* Sn2Ge3 (Imm2): SOGGA11 density of states within about 0.4 eV of the Fermi level 0.168 states/eV per atom
* Hf4NbMo (Cmmm): DFT-LDA density of states within about 0.4 eV of the Fermi level 1.171 states/eV per atom
* hcp zinc (P6_3/mmc): optB88-vdW density of states within about 0.4 eV of the Fermi level 0.285 states/eV per atom, Drude plasma energy (mean over directions) 9.510 eV, Drude plasma energy (in the basal plane) 9.129 eV, Drude plasma energy (along c) 10.23 eV, resistivity times mean free path, ρλ (mean over directions) 7.526 10⁻¹⁶ Ω m², resistivity times mean free path, ρλ (in the basal plane) 8.078 10⁻¹⁶ Ω m² [experimental value: plasma energy = 10 eV, plasma energy = 10.01 eV]
* Ni5PtCo2 (I4/mmm): OFR2 density of states within about 0.4 eV of the Fermi level 1.217 states/eV per atom, spin polarisation near the Fermi level -69.41 %, largest spin moment on one atom 1.773 μB
* YSn (P2_1/m): hybrid DFT (HSE06) density of states within about 0.4 eV of the Fermi level 0.443 states/eV per atom
* Ca2Sn3Al (P1): DFT (r2SCAN) density of states within about 0.4 eV of the Fermi level 0.438 states/eV per atom
* Ba3SrGa4Si4 (P-6m2): r2SCAN+rVV10 density of states within about 0.4 eV of the Fermi level 0.401 states/eV per atom
* Cu2Ti4SbP5 (Fmm2): DFT (r2SCAN) density of states within about 0.4 eV of the Fermi level 0.524 states/eV per atom, highest zone-centre vibration of the computed cell 345.6 cm⁻¹
* Nb3Rh (Pm-3n): MS-PBEl density of states within about 0.4 eV of the Fermi level 0.854 states/eV per atom
* Ni3PdO4 (Fmmm): DFT-LDA density of states within about 0.4 eV of the Fermi level 0.499 states/eV per atom
* GaAl2NAs2 (Cm): hybrid DFT (HSE06) density of states within about 0.4 eV of the Fermi level 0.059 states/eV per atom
* Pb2GeSiSe8 (C2/m): hybrid DFT (HSE06) density of states within about 0.4 eV of the Fermi level 0.218 states/eV per atom
* MgScCuAg3 (R3m): DFT-LDA density of states within about 0.4 eV of the Fermi level 0.549 states/eV per atom
* ordered W1.5Mo3.5Ta (Immm): HISS density of states within about 0.4 eV of the Fermi level 0.343 states/eV per atom
* Y2SbTe (C2/m): DFT (PBEsol) density of states within about 0.4 eV of the Fermi level 0.401 states/eV per atom
* Hf3TaAl2 (P-3m1): DFT (PBEsol) density of states within about 0.4 eV of the Fermi level 0.773 states/eV per atom, highest zone-centre vibration of the computed cell 316.0 cm⁻¹
* WSiO4 (I4_1md), lattice fixed to that of RuWO4: DFT (r2SCAN) density of states within about 0.4 eV of the Fermi level 0.595 states/eV per atom
* nickel diselenide (P-3m1): rVV10 density of states within about 0.4 eV of the Fermi level 0.519 states/eV per atom, highest zone-centre vibration of the computed cell 246.0 cm⁻¹
* Hf6Nb2VIn3 (Cmmm): optPBE-vdW density of states within about 0.4 eV of the Fermi level 0.971 states/eV per atom, spin polarisation near the Fermi level -12.27 %
* Pb2SiGe2C (P3m1): DFT-LDA density of states within about 0.4 eV of the Fermi level 0.170 states/eV per atom, shear modulus (Hill average) 37.89 GPa, Young's modulus (Hill average) 96.16 GPa, elastic constant C11 124.1 GPa, elastic constant C12 46.36 GPa, elastic constant C13 35.67 GPa
* HfTaNbC3 (P4mm): SOGGA density of states within about 0.4 eV of the Fermi level 0.295 states/eV per atom
* Sr2Ir (Fm-3m): DFT (r2SCAN) density of states within about 0.4 eV of the Fermi level 0.672 states/eV per atom
* Y3AlN (Pm-3m): optB86b-vdW density of states within about 0.4 eV of the Fermi level 0.389 states/eV per atom
* TiNbMnRu (Cmm2): SOGGA density of states within about 0.4 eV of the Fermi level 0.388 states/eV per atom
* CuAu-I-type MnPd, under uniaxial strain of +2% in the [001] direction: r2SCAN+SOC density of states within about 0.4 eV of the Fermi level 0.337 states/eV per atom, largest spin moment on one atom 4.130 μB, largest orbital moment on one atom, in size 0.005 μB [experimental value: unstrained MnPd (CuAuI type, P4/mmm): ordered moment = 4.4 μB (for Mn, 298 K, neutron diffraction)]
* LaLuSbBi (Cm): TM density of states within about 0.4 eV of the Fermi level 0.186 states/eV per atom
* CaCu2Si2N (Fmmm): DFT (r2SCAN) density of states within about 0.4 eV of the Fermi level 0.262 states/eV per atom
* InNiBi (F-43m): DFT (r2SCAN) density of states within about 0.4 eV of the Fermi level 0.451 states/eV per atom, highest zone-centre vibration of the computed cell 153.6 cm⁻¹
* CaNiAgSi2 (F222): vdW-DF-cx density of states within about 0.4 eV of the Fermi level 0.525 states/eV per atom
* V3Zn6Al2Ga (C2/m): r2SCAN+SOC density of states within about 0.4 eV of the Fermi level 0.332 states/eV per atom, energy of mixing from VZn2Ga and VZn2Al in the P4/mmm structure 0.795 meV/atom
* La6Zr3O2 (I4/mmm): DFT (r2SCAN) density of states within about 0.4 eV of the Fermi level 1.185 states/eV per atom
* Sn2PbGeSe8 (P2/m), under +3% shear between [100] and [010]: hybrid DFT (HSE06) density of states within about 0.4 eV of the Fermi level 0.401 states/eV per atom